The Ag_i defect in In4SnSe2S6 (Cm, monoclinic) was studied in r2SCAN+rVV10 (remark: may include the filling of a band), where its single-atom silver binding energy in the host equals 0.08 eV.
Interstitial Ag in In4Se3S3 (P3m1) was studied in r2SCAN+rVV10 (remark: may include the filling of a band), where its single-atom silver binding energy in the host equals -1.11 eV.
The Ag_i defect in TaReO6 (P21, monoclinic) was studied in BEEF-vdW (remark: in a cell of 16 atoms, may include the filling of a band), where its single-atom silver binding energy in the host equals -0.69 eV.